Q: What does r2SCAN+rVV10 give for the reaction Y-O-H* + Ti(OMe)4 → Y-O-Ti(OMe)3* + MeOH (next cycle's ligand exchange; following O-H* + YCp3 → O-Y(C5H5)2* + CpH and then O-Y(C5H5)2* + H2O → O-Y(C5H5)(OH)* + CpH and then O-Y(C5H5)(OH)* + H2O → O-Y(OH)2* + CpH; the grafted Y is bonded to three O and one OH of the surface) on SiO₂(101) (α-cristobalite, 4.9 single silanols/nm²) (1.63 nm² supercell) (remark: not checked against measurements; a surface group had already gained or lost an atom, unlike in the equation; the reference surface relaxed to a lower form; the starting fragment isn't quite the equation's)?
A: The reactant adsorption energy (negative if bound) is -2.40 eV, the E(separated products) − E(separated reactants) is -1.08 eV, the E_rxn at the preferred site among those considered (non-interacting reactants to non-interacting products) is -1.16 eV, the relative energy of the adsorbed product state before desorption (separated reactants = 0) is -1.69 eV and the ΔE for desorption of the volatile product is 0.61 eV.

Task: estimate the RPBE//r2SCAN+rVV10 result for the reaction OH* + EtOH → OEt* + H2O (surface group's replacement) on hydroxylated monoclinic HfO₂(1̄11), with 2.3 terminal OH and 2.3 bridging OH per nm² (1.31 nm² supercell) (remark: not checked against measurements).
Answer: reactant adsorption energy (negative if bound) -0.54 eV, E(separated products) − E(separated reactants) 0.30 eV, E_rxn at the preferred site among those considered (non-interacting reactants to non-interacting products) 0.16 eV, relative energy of the adsorbed product state before desorption (separated reactants = 0) -0.07 eV and ΔE for desorption of the volatile product 0.36 eV

Q: What does rev-vdW-DF2//r2SCAN+rVV10 give for the reaction O-H* + AlMe3 → O-AlMe2* + CH4 (first ligand exchange) on GaN(0001) with three quarters of the topmost Ga atoms bearing OH and the remaining quarter bearing H₂O (1.05 nm² surface cell) (remark: not checked against measurements; other bonds change too; the polar slab has an unscreened field)?
A: The adsorption energy before reaction (negative if bound) is -1.14 eV.

Q: What does r2SCAN+rVV10 give for the reaction OH* + MeOH → OMe* + H2O (surface group's replacement) on amorphous InGaZnO4 with 6.9 OH per nm² (1.16 nm² cell) (remark: not checked against measurements; one patch of a glass that a learned potential made)?
A: The reactant adsorption energy (negative if bound) is -1.05 eV, the E(separated products) − E(separated reactants) is 0.04 eV, the E_rxn at the preferred site among those considered (non-interacting reactants to non-interacting products) is -0.04 eV, the relative energy of the adsorbed product state before desorption (separated reactants = 0) is -0.82 eV and the ΔE for desorption of the volatile product is 0.85 eV.

Task: estimate the ωB97M-V//r2SCAN+rVV10 result for the ligand transfer F* + Al(C2H5)3 → C2H5* + AlF(C2H5)2, which hands C2H5 to a top Zr atom (originally bonded to 6 F) on β-ZrF4(100) (1.54 nm² cell) (remark: not checked against measurements).
Answer: adsorption energy before reaction (negative if bound) -0.95 eV, reaction energy with products still adsorbed, relative to the separated reactants -1.87 eV and reaction energy from the separated reactants to the separated products, in the surface's lowest form found -0.10 eV

Q: What does r2SCAN+rVV10 give for the reaction N-H* + ScCp3 → N-Sc(C5H5)2* + CpH (first ligand exchange) on (0001) surface of β-Si₃N₄ covered with NH₂ (6.0 nm⁻²) and NH (6.0 nm⁻²) (1.50 nm² supercell) (remark: not checked against measurements; a ligand has slipped in that state)?
A: The reactant adsorption energy (negative if bound) is -1.01 eV.

Q: What does RPBE//r2SCAN+rVV10 give for the etch step COF2(g) → COF (on 1 As) + F (on 1 In) (COF2 breaking its C-F bond) on InAs (110) surface, no adsorbates (1.57 nm² surface cell) (remark: not checked against measurements)?
A: The adsorption energy before reaction (negative if bound) is 0.06 eV and the energy of the product relative to the separated reactants is -0.47 eV.

Q: What does RPBE//r2SCAN+rVV10 give for the reaction NH3(g) → NH2* + H* (dissociative adsorption; NH2 goes to the Ge atom and H to the Sn atom) at neighbouring atoms of two dimers in one row (bare Ge and bare Sn) on unpassivated, adsorbate-free Ge(001) surface, 2×1 (2.56 nm² surface cell) (remark: not checked against measurements)?
A: The adsorption energy before reaction (negative if bound) is -0.63 eV and the E(product) − E(separated reactants) is 0.25 eV.

Q: What does HSE06-D3(BJ)//r2SCAN+rVV10 give for the ligand transfer F* + GaCl3 → Cl* + GaFCl2, which hands Cl to a top In atom (originally bonded to 6 F) on InF₃(011̄2) surface (1.17 nm² surface cell) (remark: not checked against measurements)?
A: The adsorption energy before reaction (negative if bound) is -1.70 eV, the E_rxn, isolated reactants to isolated products is -0.01 eV, the reaction energy with products still adsorbed, relative to the separated reactants is -0.99 eV and the desorption energy of the gaseous reaction product is 0.98 eV.

Task: estimate the HSE06-D3(BJ)//r2SCAN+rVV10 result for the reaction ZnEt2 → ZnEt* + Et* (dissociative adsorption) on bare GaAs(110) facet (1.35 nm² surface cell) (remark: not checked against measurements).
Answer: adsorption energy before reaction (negative if bound) -1.12 eV and E(product) − E(separated reactants) -1.81 eV

Task: estimate the RPBE//r2SCAN+rVV10 result for the reaction O-SiHCl2* + H2O → O-SiHCl(OH)* + HCl (co-reactant's ligand exchange; following O-H* + SiHCl3 → O-SiHCl2* + HCl; the grafted Si is bonded to one O of the surface) on hydroxylated α-Al2O3(0001), with 15.3 bridging OH per nm² (1.37 nm² cell) (remark: not checked against measurements).
Answer: reactant adsorption energy (negative if bound) -0.24 eV, E(separated products) − E(separated reactants) -0.05 eV, E_rxn at the preferred site among those considered (non-interacting reactants to non-interacting products) -0.17 eV, relative energy of the adsorbed product state before desorption (separated reactants = 0) -0.01 eV and ΔE for desorption of the volatile product -0.04 eV

Q: What does HSE06-D3(BJ)//r2SCAN+rVV10 give for the etch step Br2(g) → Br (on a further Ge and a further Ge) + Br (on a further H), with the surface's Ge-Ge and Ge-H parted, which frees HBr (the first reaction of Br2 near the Ge-Ge back bond of (*Ge)(*GeH)2GeH) on H-terminated Ge(110) (one H per surface Ge atom) (1.36 nm² surface cell) (remark: not checked against measurements)?
A: The reactant adsorption energy (negative if bound) is -0.39 eV and the energy change on forming the product from the separated reactants is -0.56 eV.